amorphous InGaZnO4 cooled from the melt at 270 K/ps, O atom (bonded to 1 In and 3 Zn at 1.89 to 2.23 Å), no defects, quench #1; LAK on r²SCAN geometries (remark: such values missed their lab check; a learned potential made the glass); ¹⁷O quadrupolar coupling constant C_Q 2.04 MHz